DFT results

When C substituting for N in c-BN (charge 0, spin 1/2, about C3v symmetry, nucleus: B with 4 N at 1.56 Å, 3.88 Å from the atom with the most spin, mean of 3 alike) is calculated with r2SCAN on HSE06 geometries (remark: in a test radical the isotropic part was over 25% off the all-electron value), the isotropic ¹¹B hyperfine coupling a is 0.17 MHz and the axial ¹¹B hyperfine coupling b (A∥ = a + 2b) is 0.89 MHz. We ran r2SCAN on HSE06 geometries on B on Si's site next to Mg on Si's site in α-quartz SiO2 [P3221] (charge -2, spin 1/2, about C1 symmetry, nucleus: B with 4 O at 1.44 to 1.47 Å, part of the defect, 1.47 Å from the atom with the most spin) (remark: in a test radical the isotropic part was over 25% off the all-electron value) and found that its isotropic ¹¹B hyperfine coupling a is -23.3 MHz and its axial ¹¹B hyperfine coupling b (A∥ = a + 2b) is 3.62 MHz. We ran r2SCAN on HSE06 geometries on B on C's site next to N on C's site in 4H-SiC [P63mc] (4H polytype, charge +1, spin 1/2, on the hexagonal site of C and the quasi-cubic site of C, about C1 symmetry, nucleus: B with 4 Si at 1.92 to 2.00 Å, part of the defect and with the most spin) (remark: in a test radical the isotropic part was over 25% off the all-electron value) and found that its isotropic ¹¹B hyperfine coupling a is 29.3 MHz and its axial ¹¹B hyperfine coupling b (A∥ = a + 2b) is 21.2 MHz. We ran r2SCAN on HSE06 geometries on the vacancy-B pair (V_N–B_Si) in β-Si3N4 (charge +1, spin 1/2, on the N site with 3 Si at a mean 1.73 Å, about Cs symmetry, nucleus: B with 3 N at 1.47 to 1.50 Å, part of the defect, 3.67 Å from the atom with the most spin) (remark: this charge is never the stable one; in a test radical the isotropic part was over 25% off the all-electron value) and found that its isotropic ¹¹B hyperfine coupling a is 0.16 MHz and its axial ¹¹B hyperfine coupling b (A∥ = a + 2b) is 0.55 MHz.